Calculated properties

Within HSE06, P on Si's site next to a vacancy of Si in α-quartz SiO2 in P3221 (charge 0, spin 1/2, about C1 symmetry) is found to have a total net spin on oxygen atoms of 0.99 electrons, a total net spin on phosphorus atoms of 0.00 electrons and a total net spin on silicon atoms of 0.01 electrons.

A V_{O} center in monoclinic ZrO₂ in P2₁/c, No. 14 (defect charge +1, S = 1/2, O position (3 × Zr, d_avg = 2.09 Å), ~C1 point symmetry) was studied in PBEsol on HSE06 geometries, where its total net spin on oxygen atoms equals 0.33 electrons and its total net spin on zirconium atoms equals 0.67 electrons.

A vacancy of O next to a vacancy of Zn in wurtzite ZnO in P63mc (charge +2, spin 1, about Cs symmetry) was studied in PBEsol on HSE06 geometries, where its total net spin on oxygen atoms equals 1.71 electrons and its total net spin on zinc atoms equals 0.29 electrons.

Within r2SCAN on HSE06 geometries, the V_{Si}-Oᵢ associate in diamond cubic Si in Fd-3m, No. 227 (defect charge +1, electron spin 1/2, point symmetry close to C_2v) is found to have a total net spin on oxygen atoms of 0.06 electrons and a total net spin on silicon atoms of 0.94 electrons.

A V_{O} center in ZrSiO₄ in I4₁/amd, No. 141 (-1 charge state, S = 1/2, symmetry close to Cs) was studied in r2SCAN on HSE06 geometries, where its total net spin on oxygen atoms equals 0.22 electrons, its total net spin on silicon atoms equals 0.06 electrons and its total net spin on zirconium atoms equals 0.72 electrons.

Within DD-PBE0 on HSE06 geometries, a V_{Ti} center in rutile TiO₂ (-3 charge state, S = 1/2, symmetry close to C1) (remark: this charge is never the stable one) is found to have a total net spin on oxygen atoms of 1.07 electrons and a total net spin on titanium atoms of -0.07 electrons.

A Si_{Sn} center in rutile SnO₂ in P4₂/mnm, No. 136 (defect charge +1, electron spin 1/2, point symmetry close to C_2v) was studied in r2SCAN on HSE06 geometries, where its total net spin on oxygen atoms equals 1.03 electrons, its total net spin on silicon atoms equals -0.01 electrons and its total net spin on tin atoms equals -0.02 electrons.

Within r2SCAN on HSE06 geometries, an Oᵢ center in cubic Y₂O₃ (-1 charge state, S = 1/2, symmetry close to C1) (remark: this charge is never the stable one) is found to have a total net spin on oxygen atoms of 1.01 electrons and a total net spin on yttrium atoms of -0.01 electrons.